Simulation summary

We ran RPBE on AlN (P63mc, no. 186) (wurtzite phase, tensile loading in the [2-1-10] direction under 8 GPa constant confining pressure, remaining stresses relaxed, stress and strain measured from the hydrostatically compressed state) and found that its tensile Cauchy stress σ at a strain of 1% is 3.14 GPa, its tensile Cauchy stress σ at a strain of 2.5% is 7.54 GPa, its tensile Cauchy stress σ at a strain of 5% is 14.1 GPa, its tensile Cauchy stress σ at a strain of 7.5% is 19.8 GPa, its tensile Cauchy stress σ at a strain of 10% is 24.7 GPa and its tensile Cauchy stress σ at a strain of 12.5% is 28.4 GPa.